Formula & Symmetry & Functional & Remark & Result \\
\hline
ilmenite AgSbO₃ & - & AFQMC on cohesion (with the RPA's size correction) & - & E_coh (AFQMC) 3.90 eV atom⁻¹; correlation share of E_coh 55.6 % \\
La2Pt2O7 & Fd-3m & HSE06 & - & computed Eg 2.50 eV \\
orthorhombic YTiB₄ & Pbam & r²SCAN & the magnetic order is undecided & site magnetic moment (max.) 0.20 Bohr magnetons; saturation magnetization 0.06 T; abs(P(EF)) 2 % \\
hexagonal KMo₃S₃ & P6₃/m & r²SCAN & - & average volume per atom 21.5 Å³/atom \\